crystal & space group & system & method & remark & result \\
\hline
Si & Fd-3m & interstitial beryllium atom at a 30° Shockley partial dislocation, Burgers vector 1/6⟨112⟩, line along ⟨110⟩, glide plane (111), core structure: glide set, with its core atoms paired along the line, one defect per 15.4 Å of line & HSE06 on r²SCAN geometries & the same calculation in r2SCAN missed its lab check & segregation energy from the bulk (charge state +1) to the dislocation core (charge state 0), Fermi level at mid-gap, sign chosen so that positive means attraction 0.97 eV; defect–dislocation binding energy for q = +2, positive for attraction 0.48 eV; defect–dislocation binding energy for q = +1, positive for attraction 0.57 eV; defect–dislocation binding energy for q = 0, positive for attraction 1.28 eV \\
Ge & Fd-3m & Ti on Ge's site at the perfect screw dislocation, Burgers vector 1/2⟨110⟩, line along ⟨110⟩, core structure: glide set, reconstructed with a double period, one defect per 16.1 Å of line & HSE06 on r²SCAN geometries & the same calculation in r2SCAN missed its lab check in Si; the clean core has a lower form, which was corrected for; an electronic state is unsure & defect–dislocation binding energy at EF = EV + 0.17 eV, positive for attraction 1.19 eV; defect–dislocation binding energy at EF = EV + 0.42 eV, positive for attraction 1.39 eV \\